Calculated properties

[r2SCAN meta-GGA] ZnO:P (P6_3mc, N_P = 5.9×10²⁰ cm⁻³, substitutional on 1.39% of the Zn sublattice), neutral dopant in a 3m configuration, repeated periodically, cell clamped at the dopant-free r2SCAN lattice (remark: not checked against measurements): mean NN distance d_NN of P = 1.568 angstrom, shortest nearest-neighbour bond length at the phosphorus atom = 1.568 angstrom, maximum P–ligand bond length = 1.569 angstrom, P displacement from the substitutional site = 0.02 angstrom, avg. NN bond length of the replaced host atom (undoped) = 1.973 angstrom, mean linear strain ε_lin if the fixed-cell constraint were released = 0.234 %